When the aqueous cleavage of the Ga-O bond of Ga(OH)2(H2O)-OSi(OH)3 (a cluster model of a silicate of Ga) by water (3 further explicit waters, in pure water, hydrolysis) is calculated with ωB97M-V/SMD//B3LYP-D4 (remark: this method missed its lab check; includes the metal's uptake of water; the metal may hold too few waters; forms with a further bridge, which can be much lower, were left out), the reactant complex (RC) electronic energy relative to infinitely separated reactants is -80.0 kJ mol⁻¹ and the electronic energy of the exit-channel complex relative to the separated-reactant asymptote is -57.8 kJ mol⁻¹.

When an O atom (neighbours Ga at 1.81 Å (which has 4 O), Zn at 1.99 Å (4 O), In at 2.06 Å (4 O); 1.8 Å from the defect) at an O vacancy (charge +2; the missing O was bonded to 3 In and 1 Ga; nearest metals Ga at 2.1 Å, In at 2.4 Å, In at 2.4 Å, In at 2.6 Å and In at 3.1 Å) in a-InGaZnO4 at a low density of 5.53 g/cm³ is calculated with r2SCAN with a full core hole (remark: such values missed their lab check; a learned potential made the glass), the ΔE_onset (O K-edge XAS, relative to the same atom without the defect) is 0.69 eV and the O K-edge XAS centroid shift vs. the same atom in the defect-free structure is -0.12 eV.

When an ordered monolayer of the carboxylic acid C12H24O3 (R-COOH → RCOO* + ½ H2, R = 11-hydroxyundecyl) on clean molybdenum (110) surface is calculated with BEEF-vdW on rev-vdW-DF2 geometries (remark: this kind of calculation missed its lab check; at one density or more, a carboxylate has bent over, and binds through its carbon too), the packing density with the lowest energy per molecule among 3.58, 4.09 and 4.77 is 3.58 molecules/nm².

When the reaction BCl3 → BCl2* + Cl* on buckled-dimer p(2×2) phase of the clean Si0.5Ge0.5 (100) face (cell footprint 1.22 nm²) is calculated with optB88-vdW//r2SCAN+rVV10 (remark: not checked against measurements; one random arrangement of the alloy), the final-state energy with products adsorbed, relative to reactants at infinite separation is -1.75 eV.

We ran HSE06 (partly with r2SCAN force constants) + T-matrix and Boltzmann transport on Br on the O site (BrO) in rock-salt magnesia (charge state +1, free-carrier scattering neglected, defect concentration 1 × 10²⁰ cm⁻³, T = 300 K, RTA) (remark: the same calculation in r2SCAN missed its lab check on dopants that give free carriers; the defect's scattering is probably a little low) and found that its cut-off frequency below which phonon modes account for 50% of the lattice heat conduction is 5.5 THz and its MFP below which phonons contribute 50% of the lattice thermal conductivity is 31 nm.

We ran HSE06 on diffusion of the Al vacancy along the (01-12) twin boundary in corundum Al2O3 (charge state -3) (remark: not checked against measurements; no finite-size charge correction) and found that its migration barrier along [2-1-10] is 0.86 eV, its migration barrier along [01-1-1] is 0.99 eV and its lowest activation energy for migration along the boundary minus that in the bulk is -1.34 eV.

We ran PBEsol on the band of the less bonded N-H stretch of hydrogen-bonded NH2 bonded to Mo and Si (one mode per cell) at the reacting site after the step Mo(CO)6 → Mo(CO)5* + CO on β-Si3N4(0001) with 6.0 NH2 and 6.0 NH per nm² (1.5 nm² cell) (remark: the product may have lower forms) and found that its average length of the stretching bonds is 1.035 Å.

We ran HSE06-D3//r2SCAN+rVV10 on AlMe2(OiPr) adsorbed on amorphous SiO2 with 4.1 OH per nm² (coverage 0.69 per nm², reacted: split into AlC4H10O (on O) and CH3 (on Si), 1 Al-C bond opened) (remark: the same calculation in r2SCAN+rVV10 missed its lab check; one small patch, and a learned potential made the glass; counts from the monomer, though the vapour can be largely dimers; the surface is metastable, as it has a lower form; other products may be lower) and found that its E_ads for reactive adsorption from the gas phase (negative if exothermic) is -2.35 eV.

We ran r2SCAN+rVV10 on clean TiN(100) with adsorbed SO2 (intact molecule, surface coverage 0.86 nm^-2) and found that its E_def(surface) is 1.35 eV, its distortion energy of the adsorbate, E_dist,ads is 1.25 eV, its interaction term of the adsorption energy, with adsorbate and surface in their deformed geometries is -5.59 eV, its non-local dispersion part of the adsorption energy is -0.27 eV, its ZPE change on adsorption is 0.03 eV and its ω_max of the adsorbate (harmonic) is 767 cm⁻¹.

We ran harmonic transition-state theory on optB88-vdW//rev-vdW-DF2 on SiI3CH2CHCH2(ads) → SiI2CH2CHCH2(ads) + I(ads) on Si-terminated RhSi(011) (MnP type, axes b < a < c) (remark: the same calculation in rev-vdW-DF2 missed its lab check on barriers) and found that its log10(k_1/s⁻¹), forward step, T = 200 °C is 3.3, its log10(k_1/s⁻¹), forward step, T = 300 °C is 4.9, its log10(k_1/s⁻¹), forward step, T = 400 °C is 6.1, its log10 of the reverse reaction rate per site in s⁻¹ at unit coverages and 300 °C is -8.0 and its log10 of the reactive sticking coefficient at 300 °C is -1.5.

We ran transition-state theory with Eckart tunneling on PBE0-D3(BJ)//ωB97X-D3(BJ) on the gas-phase reaction MoOCl4 + Si(OCH3)(OSiH3)3 → MoO(OSi(OSiH3)3)Cl3 + CH3Cl (second reactant: a molecular model of a methoxy group; surface modeled: silica) (remark: not checked against measurements) and found that its log10 k at 100 °C (high-pressure limit, k in cm³ molecule⁻¹ s⁻¹) is -43.4, its log10 k at 200 °C (high-pressure limit, k in cm³ molecule⁻¹ s⁻¹) is -37.7, its log10 k at 300 °C (high-pressure limit, k in cm³ molecule⁻¹ s⁻¹) is -33.9 and its log10 k at 400 °C (high-pressure limit, k in cm³ molecule⁻¹ s⁻¹) is -31.2.

When gaseous B(SH)2 (name: bis(sulfanyl)boron) is calculated with ωB97X-D3(BJ), the B(center)–S(ligand) distance is 1.767 Å and the S-B-S bond angle is 127 deg.

When a Ga atom (bonded to 4 O; to 5 O without the defect; 2.14 Å from the defect) at an O vacancy holding one H (charge +1; as H on metal; the missing O was bonded to 2 In and 2 Ga; nearest metals Ga at 2.1 Å, In at 2.2 Å, In at 2.2 Å, Ga at 2.4 Å and In at 3.5 Å) in amorphous In-Ga-Zn oxide (In:Ga:Zn = 3:2:1) is calculated with HSE06 on r2SCAN geometries (remark: such values missed their lab check; a learned potential made the glass), the nuclear quadrupole coupling constant C_Q of ⁷¹Ga is 9.8 MHz.

We ran harmonic transition-state theory on rev-vdW-DF2 on cleavage of chlorine from surface-bound SiClOCH3, with SiOCH3 and Cl both staying adsorbed, on NbSi2(10-12) terminated by silicon (remark: this method missed its lab check on barriers) and found that its log10(k_1/s⁻¹), forward step, T = 200 °C is 8.4, its log10(k_1/s⁻¹), forward step, T = 300 °C is 9.3, its log10(k_1/s⁻¹), forward step, T = 400 °C is 9.9 and its log10 of the reverse reaction rate per site in s⁻¹ at unit coverages and 300 °C is 3.4.

We ran r²SCAN on the Σ3 (111)[1-10] symmetric tilt grain boundary in diamond-cubic C (remark: not checked against measurements) and found that its E_GB is 0.123 J m⁻² and its GB excess volume per unit area is 0.03 Å.

We ran HSE06 ΔSCF on r2SCAN+rVV10 geometries on an O atom (in ClMoO2; bonded to Mo, and to Hf of the surface; one of 2 alike) of reacted MoO2Cl2 (split into ClMoO2 (on Hf and O) and Cl (on Hf)) on amorphous HfO2 with a surface fluorine density of 6.7 nm⁻² (0.84 nm⁻² coverage) (remark: its lab check passed, but had no case like this; one small patch, and a learned potential made the glass; the surface is metastable, as it has a lower form; other products may be lower) and found that its BE(O 1s) relative to E_vac of the surface prior to adsorption (single-line experimental calibration) is 537.17 eV and its O 1s relative binding energy (substrate line set to zero) is 1.55 eV.

We ran optB88-vdW//rev-vdW-DF2 on (111)-oriented Al3Sc with Al(CH3CH(CH2)CH3)2I adsorbed on its Al/Sc-terminated surface (remark: the same calculation in rev-vdW-DF2 missed its lab check; an adsorbate has partly split; some starts fell apart, so it may be short-lived) and found that its energy of adsorption (negative = exothermic) is -2.12 eV and its ΔE_form (ref. Al(s), CH4(g), HI(g), H2(g)) is 1.76 eV.

We ran harmonic transition-state theory on optB88-vdW//rev-vdW-DF2 on CH3CH2O(ads) → CH3CHO(ads) + H(ads) on the Ir(111) surface (remark: the same calculation in rev-vdW-DF2 missed its lab check on barriers) and found that its log10(k_1/s⁻¹), forward step, T = 200 °C is 12.0, its log10(k_1/s⁻¹), forward step, T = 300 °C is 12.2, its log10(k_1/s⁻¹), forward step, T = 400 °C is 12.3 and its log10 of the reverse reaction rate per site in s⁻¹ at unit coverages and 300 °C is 9.1.

When a substitutional Ta impurity at a lattice site 2.3 Å beneath the (111) surface of Pd is calculated with rev-vdW-DF2, the height of Ta relative to the top atomic plane of the clean surface is -2.18 Å, the Δr(Ta) relative to the lattice site is 0.09 Å, the shortest Ta–Pd distance is 2.70 Å, the atoms-in-molecules (AIM) charge of tantalum is 1.60 e and the maximum displacement of the host atoms is 0.04 Å.

When tetrakis(ethylmethylamido)hafnium adsorbed on hydroxylated m-ZrO2(-111) with 4.5 × 10¹⁴ bridging OH/cm² (1.33 nm² periodic slab, gas held at 10 Pa) is calculated with transition-state theory on ωB97M-V//r2SCAN+rVV10 (remark: not checked against measurements; includes a rearrangement of the surface), the log10 of the equilibrium site occupancy (fraction of sites) by the intact molecule at 250 °C, neglecting reactions is 0.0.

We ran harmonic transition-state theory on RPBE//rev-vdW-DF2 on the reaction CF3CHO* → CF3CO* + H* on Rh(111) and found that its log10(k_1/s⁻¹), forward step, T = 200 °C is 11.4, its log10(k_1/s⁻¹), forward step, T = 300 °C is 11.7, its log10(k_1/s⁻¹), forward step, T = 400 °C is 11.8, its log10 of the reverse reaction rate per site in s⁻¹ at unit coverages and 300 °C is 6.5 and its log10 of the reactive sticking coefficient at 300 °C is -5.7.

When an O atom (bonded to 3 In and 1 Zn; 3.52 Å from the defect) at an O vacancy (charge 0; the missing O was bonded to 1 In, 1 Ga and 1 Zn; nearest metals Zn at 1.7 Å, In at 1.8 Å, Ga at 2.4 Å, Zn at 2.9 Å and In at 3.2 Å) in amorphous 2:1:2 indium-gallium-zinc oxide is calculated with LAK on r2SCAN geometries (remark: such values missed their lab check; a learned potential made the glass), the nuclear quadrupole coupling constant C_Q of ¹⁷O is -1.89 MHz.

When the bond scission of adsorbed SiF3N(CH3)2 that gives N(CH3)2* and SiF3* on the Si-terminated (10-12) surface of TaSi2 is calculated with RPBE//rev-vdW-DF2 (remark: the reactant is unbound in this method, so this means little), the activation barrier relative to the adsorbed reactant is 0.61 eV.

We ran transition-state theory on HSE06-D3(BJ)//r2SCAN+rVV10 with a ωB97M-V cluster correction on the reaction SiH2Cl2(g) → SiHCl2* + H* (dissociative adsorption) at the two atoms of one dimer (bare Si and bare Si) on 2×1-reconstructed Si(001), otherwise Br-terminated (cell cross-section 2.36 nm² parallel to the surface) (remark: r2SCAN+rVV10 missed its lab check on barriers) and found that its decadic logarithm of the rate per available site in 1/s, from the gas phase over the barrier, at 1 Torr and 400 °C is 2.3, its decadic logarithm of the rate per available site in 1/s, from the gas phase over the barrier, at 1 Torr and 600 °C is 2.0, its decadic logarithm of the rate per available site in 1/s, from the gas phase over the barrier, at 1 Torr and 800 °C is 1.9, its decadic logarithm of the rate per available site in 1/s, from the gas phase over the barrier, at 1 Torr and 1000 °C is 1.9, its log10 of the rate constant in s⁻¹ from the adsorbed state at 400 °C is 8.0 and its log10 of the rate constant in s⁻¹ from the adsorbed state at 600 °C is 9.0.